{"formula": "SnCu2Se2S", "sg": "Cmc21, no. 36", "xc": "r²SCAN", "remark": "without LO-TO splitting", "top optical phonon [cm-1]": 286}
{"formula": "RhCrAs", "sg": "P-62m, no. 189", "xc": "r²SCAN", "remark": "without LO-TO splitting", "top optical phonon [cm-1]": 267}